DFT results

A Hf atom (in C6H16HfN2; bonded to 2 N, and to 2 O of the surface) of the adsorbed product of the step O-H* + O-Hf(NEtMe)3* → (O)2Hf(NEtMe)2* + HNEtMe (earlier: Hf(NEtMe)4 binds at O-H and loses NEtMe as HNEtMe) on α-cristobalite SiO<sub>2</sub>(101) with 4.9 Q³ silanols/nm² (surface concentration Γ = 0.61 nm⁻²) was studied in r2SCAN ΔSCF on r2SCAN+rVV10 geometries (remark: not checked against measurements; the product may have lower forms; less sure for a transition metal in a compound), where its hafnium 4f7/2 photoemission binding-energy shift ΔE<sub>b</sub>, referenced to Hf bound to 4 N in tetrakis(ethylmethylamino)hafnium gas equals 1.63 eV, its initial-state part of the Hf 4f7/2 shift (relative to Hf bonded to 4 N in gaseous Hf(NEtMe)4) equals 1.84 eV and its final-state (screening) part of the Hf 4f7/2 shift (relative to Hf bonded to 4 N in gaseous Hf(NEtMe)4) equals -0.21 eV.